First-principles data

* the gas-phase reaction TaF2 → TaF + F: ωB97M-V//PBE0-D3(BJ) (remark: a ground state's spin is unsure; spin-orbit coupling is treated only roughly) bond dissociation enthalpy at 298 K 633.3 kJ mol⁻¹, Gibbs free energy of reaction at 298 K and 1 bar 602 kJ mol⁻¹, Gibbs free energy of reaction at 500 K and 1 bar 579 kJ mol⁻¹, Gibbs free energy of reaction at 700 K and 1 bar 555 kJ mol⁻¹
* gas-phase reaction ReI(CO)5 → Re(CO)5 + I: ωB97M(2)//PBE0-D3(BJ) bond dissociation enthalpy at 298 K 278.5 kJ mol⁻¹
* the gas-phase reaction SnCl2(PMe3) → SnCl2 + PMe3: ωB97M-V//PBE0-D3(BJ) (remark: not checked against measurements) bond dissociation enthalpy at 298 K 102.8 kJ mol⁻¹, Gibbs free energy of reaction at 298 K and 1 bar 57 kJ mol⁻¹, Gibbs free energy of reaction at 500 K and 1 bar 23 kJ mol⁻¹, Gibbs free energy of reaction at 700 K and 1 bar -9 kJ mol⁻¹
* gas-phase reaction Y(SH)3 → Y(SH)2 + SH: CCSD(T)//PBE0-D3(BJ) (remark: not checked against measurements) bond dissociation enthalpy at 298 K 395.5 kJ mol⁻¹
* gas-phase reaction AlI3 → AlI2 + I: r2SCAN-D4//PBE0-D3(BJ) (remark: not checked against measurements) bond dissociation enthalpy at 298 K 309.1 kJ mol⁻¹
* gas-phase reaction Sr(NH2)2 → Sr(NH2) + NH2: r2SCAN-D4//PBE0-D3(BJ) (remark: not checked against measurements) bond dissociation enthalpy at 298 K 290.3 kJ mol⁻¹
* gas-phase reaction GeMe3(NEt2) → GeMe3 + NEt2: r2SCAN-D4//PBE0-D3(BJ) (remark: not checked against measurements) bond dissociation enthalpy at 298 K 279.0 kJ mol⁻¹
* gas-phase reaction Si(NMe2)3(NEt2) → Si(NMe2)3 + NEt2: ωB97M-V//PBE0-D3(BJ) (remark: not checked against measurements) bond dissociation enthalpy at 298 K 418.6 kJ mol⁻¹, Gibbs free energy of reaction at 298 K and 1 bar 351 kJ mol⁻¹, Gibbs free energy of reaction at 500 K and 1 bar 305 kJ mol⁻¹, Gibbs free energy of reaction at 700 K and 1 bar 260 kJ mol⁻¹
* gas-phase reaction WCl5Br → WCl5 + Br: CCSD(T)//PBE0-D3(BJ) (remark: spin-orbit coupling is treated only roughly) bond dissociation enthalpy at 298 K 135.4 kJ mol⁻¹
* gas-phase reaction Si(NMe2)2(OiPr)2 → Si(NMe2)2(OiPr) + OiPr: PBE0-D3(BJ) (remark: not checked against measurements) bond dissociation enthalpy at 298 K 491.6 kJ mol⁻¹, entropy of reaction at 298 K and 1 bar 210 J/(mol K)
* gas-phase reaction ZnCl2(AsH3) → ZnCl2 + AsH3: CCSD(T)//PBE0-D3(BJ) (remark: not checked against measurements) bond dissociation enthalpy at 298 K 28.6 kJ mol⁻¹
* the gas-phase reaction SnI2 → SnI + I: ωB97M(2)//PBE0-D3(BJ) (remark: spin-orbit coupling is treated only roughly) bond dissociation enthalpy at 298 K 253.5 kJ mol⁻¹
* gas-phase reaction ZrCl4(SMe2) → ZrCl4 + Me2S: ωB97M-V//PBE0-D3(BJ) (remark: not checked against measurements) bond dissociation enthalpy at 298 K 74.4 kJ mol⁻¹, Gibbs free energy of reaction at 298 K and 1 bar 29 kJ mol⁻¹, Gibbs free energy of reaction at 500 K and 1 bar -3 kJ mol⁻¹, Gibbs free energy of reaction at 700 K and 1 bar -34 kJ mol⁻¹
* gas-phase reaction NbI4 → NbI3 + I: ωB97M(2)//PBE0-D3(BJ) (remark: not checked against measurements) bond dissociation enthalpy at 298 K 279.0 kJ mol⁻¹
* gas-phase reaction SiMe2Cl2 → SiMe2Cl + Cl: r2SCAN-D4//PBE0-D3(BJ) bond dissociation enthalpy at 298 K 469.6 kJ mol⁻¹
* gas-phase reaction MnCp(CO)2(NMe3) → MnCp(CO)2 + NMe3: PBE0-D3(BJ) (remark: this method missed its lab check; a ground state's spin is unsure) bond dissociation enthalpy at 298 K 95.7 kJ mol⁻¹, entropy of reaction at 298 K and 1 bar 210 J/(mol K)
* gas-phase reaction InF3(NH3) → InF3 + NH3: CCSD(T)//PBE0-D3(BJ) bond dissociation enthalpy at 298 K 139.3 kJ mol⁻¹
* gas-phase reaction Ru(CO)4(NH3) → Ru(CO)4 + NH3: ωB97M(2)//PBE0-D3(BJ) (remark: this method missed its lab check) bond dissociation enthalpy at 298 K 93.9 kJ mol⁻¹
* the gas-phase reaction Mg(iBu)Cl → MgCl + iBu: r2SCAN-D4//PBE0-D3(BJ) (remark: not checked against measurements) bond dissociation enthalpy at 298 K 222.9 kJ mol⁻¹
* gas-phase reaction Cu(hfac)2 → Cu(hfac) + hfac, hfac: hexafluoroacetylacetonato: ωB97M-V//PBE0-D3(BJ) (remark: not checked against measurements) bond dissociation enthalpy at 298 K 304.7 kJ mol⁻¹, Gibbs free energy of reaction at 298 K and 1 bar 239 kJ mol⁻¹, Gibbs free energy of reaction at 500 K and 1 bar 191 kJ mol⁻¹, Gibbs free energy of reaction at 700 K and 1 bar 144 kJ mol⁻¹
* gas-phase reaction Zr(OMe)3(SH) → Zr(OMe)3 + SH: PBE0-D3(BJ) (remark: not checked against measurements) bond dissociation enthalpy at 298 K 375.7 kJ mol⁻¹, entropy of reaction at 298 K and 1 bar 154 J/(mol K)
* gas-phase reaction Ti(CH2SiMe3)(NMe2)3 → Ti(NMe2)3 + CH2SiMe3: ωB97M(2)//PBE0-D3(BJ) bond dissociation enthalpy at 298 K 293.4 kJ mol⁻¹
* gas-phase reaction GeF2(OH)2 → GeF(OH)2 + F: PBE0-D3(BJ) bond dissociation enthalpy at 298 K 510.9 kJ mol⁻¹, entropy of reaction at 298 K and 1 bar 144 J/(mol K)
* gas-phase reaction Se(CF3)2 → Se(CF3) + CF3: r2SCAN-D4//PBE0-D3(BJ) bond dissociation enthalpy at 298 K 249.8 kJ mol⁻¹